Simulation summary

Sc$_{2}$Ir$_{5}$SiB$_{2}$ in P4/mbm / r2SCAN meta-GGA / E$_{f}$ -0.9 eV atom⁻¹
AgBi2Te4 in R3 / r2SCAN+rVV10 / V/N 32 Å3/atom
Sc$_{2}$RhO$_{5}$ in P2/c / r2SCAN meta-GGA / crystallographic density D$_{x}$ 4.87 g/cm^3 / signed distance to the hull of all other phases (positive above) 134 meV/atom / cohesive energy E$_{c}$ 6.10 eV atom⁻¹
Zr$_{6}$O$_{2}$N in Pnnm / r2SCAN meta-GGA / bulk elastic modulus 168 GPa
MnCoRu$_{6}$ in Pmm2 / r2SCAN meta-GGA / spin-spiral energy gain over the lowest collinear state 0.0 meV per magnetic atom / spin-spiral rotation angle per unit length 0 ° per nm / spin-spiral turn angle between the closest neighbors that turn, measured from collinear alignment 0.00 °
Zr$_{2}$PON in P4/nmm / r2SCAN+rVV10 / E$_{f}$ -2.0 eV atom⁻¹
Sc$_{2}$Fe$_{2}$Ge$_{2}$C in C2/m / r2SCAN meta-GGA / maximum local moment m$_{max}$ 2.17 μ_B / μ$_{0M}$ 0.00 T / absolute DOS spin polarization at E$_{F}$ 0.00 % / energy by which FM order is favored over the best competing order -108.9 meV per magnetic atom
CdIn$_{2}$GeAs$_{4}$ in I$\bar{4}$ / r2SCAN+rVV10 / E$_{f}$ -0.2 eV atom⁻¹
Ti$_{2}$FeNi in Fm$\bar{3}$m, non-spin-polarized / r2SCAN meta-GGA / shear modulus G 56.7 GPa / Young's modulus 155 GPa
CuFe(CO$_{3}$)$_{2}$ in P2$_{1}$/c / r2SCAN+U+rVV10 / crystallographic density D$_{x}$ 4.21 g/cm^3 / signed distance to the hull of all other phases (positive above) 0 meV/atom
CsCuMoS$_{4}$ in I$\bar{4}$ / HSE06 hybrid DFT / calculated direct band gap 2.56 eV
CaAgCuCl$_{4}$ in P4$_{1}$22 / r2SCAN meta-GGA / V/N 23 Å3/atom
Fe$_{3}$Si$_{4}$O$_{12}$ in P1 / r2SCAN+U+rVV10 / bulk elastic modulus 80 GPa
Ba$_{5}$SrAuScHf$_{2}$Ti$_{2}$O$_{18}$ in P3m1 / r2SCAN meta-GGA / net spin moment 0.0 Bohr magnetons per atom
Ba$_{2}$Ru$_{2}$ZnSb$_{4}$ in P2/m / r2SCAN meta-GGA / net spin moment 0.0 Bohr magnetons per atom
Mg$_{4}$Ni$_{2}$RuO$_{8}$ in Pmmn / r2SCAN+U (remark: the magnetic order is undecided) / maximum local moment m$_{max}$ 1.69 μ_B / μ$_{0M}$ 0.16 T / energy by which FM order is favored over the best competing order -26 meV per magnetic atom
Co$_{3}$Ni$_{4}$H$_{3}$ in R$\bar{3}$m / r2SCAN meta-GGA / crystallographic density D$_{x}$ 8.54 g/cm^3 / signed distance to the hull of all other phases (positive above) 88 meV/atom / cohesive energy E$_{c}$ 3.91 eV atom⁻¹ / electronic DOS g(E$_{F}$) 0.63 per eV per atom
SnNbO3 in Fd-3m / r2SCAN+rVV10 / V/N 15 Å3/atom
MgW$_{2}$MoN$_{6}$ in P6$_{3}$/mmc / r2SCAN meta-GGA / crystallographic density D$_{x}$ 9.94 g/cm^3 / cohesive energy E$_{c}$ 5.86 eV atom⁻¹
C$_{16}$H$_{2}$O$_{6}$N$_{16}$Se$_{18}$S$_{2}$ in P$\bar{1}$ / HSE06+D3 / calculated direct band gap 1.53 eV / crystallographic density D$_{x}$ 3.17 g/cm^3 / signed distance to the hull of all other phases (positive above) 452 meV/atom
LaGaAl in P6$_{3}$/mmc, (11$\bar{2}$4) facet / r2SCAN meta-GGA / workfunction 3.6 eV
Ti$_{2}$Ni$_{4}$P$_{3}$ in P$\bar{3}$m1 / r2SCAN+rVV10 (remark: the magnetic order is undecided) / net spin moment 0.2 Bohr magnetons per atom
CO2 in P212121 / HSE06 hybrid DFT / calculated electronic band gap 6.5 eV
BaOs$_{2}$O$_{6}$ in P4/mmm / r2SCAN meta-GGA / shear modulus G 98.4 GPa / Young's modulus 256 GPa
ZnMn$_{3}$Te$_{4}$ in I$\bar{4}$2m / r2SCAN+rVV10 / maximum local moment m$_{max}$ 4.34 μ_B / μ$_{0M}$ 0.00 T / energy by which FM order is favored over the best competing order -85 meV per magnetic atom
CaHg$_{3}$As$_{6}$O$_{18}$Br$_{2}$ in P$\bar{1}$ / r2SCAN+rVV10 / E$_{f}$ -1.4 eV atom⁻¹
CuSc$_{2}$Te$_{2}$F$_{4}$ in I4mm / r2SCAN+rVV10 / net spin moment 0.0 Bohr magnetons per atom
MnAl$_{3}$Ge in P1 / r2SCAN meta-GGA (remark: the magnetic order is undecided) / maximum local moment m$_{max}$ 3.05 μ_B / μ$_{0M}$ 0.11 T / absolute DOS spin polarization at E$_{F}$ 0.00 % / energy by which FM order is favored over the best competing order -23 meV per magnetic atom
Sr$_{3}$Nb$_{2}$As$_{4}$ in P2$_{1}$/c / r2SCAN meta-GGA / E$_{f}$ -1.0 eV atom⁻¹
Ag2CrSi in P4/nmm / r2SCAN meta-GGA / net spin moment 0.0 Bohr magnetons per atom
Cm$_{2}$Zr$_{2}$O$_{7}$ in Fd$\bar{3}$m / r2SCAN meta-GGA / shear modulus G 92 GPa / Young's modulus 234 GPa
MoAgAsS in P6$_{3}$mc / r2SCAN meta-GGA / V/N 19 Å3/atom